Simulation summary

| Compound | Space group | Case | Theory | Remark | Result |
|---|---|---|---|---|---|
| Be5Se2Te3 | I-4m2 | F substituting for Se | HSE06 | - | (-1/+1) thermodynamic transition level above the valence band edge 1.98 eV; (-1/+1) thermodynamic transition level below the conduction band edge 0.68 eV |
| InO6Sr2Ta | C2/m | In-on-Sr antisite defect | r2SCAN with HSE06 band edges | - | (-1/+1) thermodynamic transition level above the valence band edge 3.37 eV; (-1/+1) thermodynamic transition level below the conduction band edge 2.36 eV; (-3/-1) thermodynamic transition level above the valence band edge 5.16 eV; (-3/-1) thermodynamic transition level below the conduction band edge 0.56 eV |
| Li2O | Pnma | Li vacancy, site 4c at 0.01 0.25 0.16 | r2SCAN with HSE06 band edges | further charges may be stable | (-1/0) thermodynamic transition level above the valence band edge 1.32 eV; (-1/0) thermodynamic transition level below the conduction band edge 6.17 eV |
| O12Tm6U | R-3 | interstitial O | HSE06 | 4f levels left out | (0/+1) thermodynamic transition level above the valence band edge 0.80 eV; (0/+1) thermodynamic transition level below the conduction band edge 2.91 eV; (-2/0) thermodynamic transition level above the valence band edge 1.83 eV; (-2/0) thermodynamic transition level below the conduction band edge 1.89 eV |
| monoclinic HfO2 | - | H–W defect pair (H_i–W_Hf) | PBE0 | some electrons of W_Hf–H_i(-2) may be the host's own; some electrons of W_Hf–H_i(-3) may be the host's own | (-3/-2) thermodynamic transition level above the valence band edge 5.60 eV |
| B2BaHfO6 | R-3c | Si substituting for B | DD-RSH-CAM | - | (0/+1) thermodynamic transition level above the valence band edge 5.15 eV; (0/+1) thermodynamic transition level below the conduction band edge 3.53 eV; (-1/0) thermodynamic transition level above the valence band edge 5.78 eV; (-1/0) thermodynamic transition level below the conduction band edge 2.90 eV |
| CdS | P6_3mc | Cd-on-S antisite defect, site 2b at 1/3 2/3 0.29 | r2SCAN+rVV10 with HSE06 band edges | further charges may be stable | (0/+2) thermodynamic transition level above the valence band edge 1.66 eV; (0/+2) thermodynamic transition level below the conduction band edge 0.51 eV |
| molybdenite (MoS2) | P6_3/mmc | O–F defect pair (O_S–F_S) | HSE06 | - | (0/+1) thermodynamic transition level above the valence band edge 0.55 eV; (0/+1) thermodynamic transition level below the conduction band edge 0.89 eV; (-1/0) thermodynamic transition level above the valence band edge 1.41 eV; (-1/0) thermodynamic transition level below the conduction band edge 0.03 eV |